DFT results

Crystal & Symmetry & System & Method & Remark & Result \\
\hline
monoclinic zirconia & P2$_{1}$/c & complex formed by gallium incorporated on the zirconium sublattice and fluorine incorporated on the oxygen sublattice (GaZr–FO) & HSE06 & the host may rearrange around F_O–Ga_Zr(+2); the host may rearrange around Ga_Zr(+1) & binding energy (positive if they attract) (F_O(+1) + Ga_Zr(+1) → F_O–Ga_Zr(+2)) 0.05 eV \\
α-quartz silica & P3$_{2}$21 & complex formed by a copper interstitial and aluminum incorporated on the silicon sublattice (Cu$_\text{i}$–Al$_\text{Si}$) & r2SCAN & the host may rearrange around Al_Si–Cu_i(-2); the host may rearrange around Cu_i(-1) & binding energy (positive if they attract) (Al_Si(-1) + Cu_i(-1) → Al_Si–Cu_i(-2)) -0.40 eV \\
HfO2 & Pca21 & Sr on Hf's site next to Ti on Hf's site & HSE06 & the host may rearrange around Sr_Hf–Ti_Hf(+1); the host may rearrange around Sr_Hf(+1) & binding energy (positive if they attract) (Sr_Hf(+1) + Ti_Hf(0) → Sr_Hf–Ti_Hf(+1)) 0.67 eV \\
α-alumina & - & complex formed by germanium incorporated on the aluminum sublattice and fluorine incorporated on the oxygen sublattice (GeAl–FO) & r2SCAN & - & binding energy (positive if they attract) (F_O(+1) + Ge_Al(+1) → F_O–Ge_Al(+2)) -0.63 eV; binding energy (positive if they attract) (F_O(+1) + Ge_Al(-1) → F_O–Ge_Al(0)) 1.40 eV \\